Simulation summary

With r²SCAN+rVV10, we obtain for Sr-substituted m-phase Hf0.5Zr0.5O2 (P21/c) with a Sr cation fraction of 3.12% and a compensating O-vacancy fraction of 1.56% (coherent with the (111) plane of the polar phase at +3% biaxial strain, in its own most stable orientation, one SQS supercell (Zr16Hf15SrO63)) an average QTAIM atomic charge of Sr of 1.59 e, an average QTAIM atomic charge of Hf of 2.72 e, an average QTAIM atomic charge of Zr of 2.68 e and an average QTAIM atomic charge of O of -1.35 e.